First-principles data

ωB97M-V with measured sublimation enthalpies run on reaction Mo(PhEt)2(g) + 16 O2(g) → Mo(s) + 16 CO2(g) + 10 H2(g), PhEt: ethylbenzene (remark: this method missed its lab check) finished: ΔrH(298 K) = -65.93 eV
CCSD(T) with measured sublimation enthalpies run on the reaction Ru(CH3)Cp(CO)2(g) + 8 CH3CH(CH3)OH(g) → Ru(s) + 8 CH3C(CH2)OH(g) + 2 CO(g) + 6 CH4(g) finished: ΔrH(298 K) = 3.97 eV
ωB97M-V with measured sublimation enthalpies run on reaction Ir(acac)(CO)2(g) + 19/4 O2(g) → Ir(s) + 3 CO2(g) + 4 CO(g) + 7/2 H2O(g), acac: acetylacetonate (remark: this method missed its lab check) finished: ΔrH(298 K) = -18.27 eV
CCSD(T) with measured sublimation enthalpies run on reaction Rh(acac)(CO)2(g) → Rh(s) + CH2CO(g) + C2H2(g) + 3 CO(g) + 3/2 H2(g), acac: acetylacetonate finished: ΔrH(298 K) = 5.09 eV
ωB97M-V with measured sublimation enthalpies and rev-vdW-DF2's formation energy of the solid run on reaction Ni(dmap)2(g) + 2/3 Si3H8(g) → NiSi2(s) + CH3N(CH3)CH2C(CH3)O(g) + CH3CHCH2(g) + CH3NCH2(g) + 8/3 H2(g) + H2O(g), dmap: 1-dimethylamino-2-propoxide (remark: this method missed its lab check) finished: ΔrH(298 K) = -0.45 eV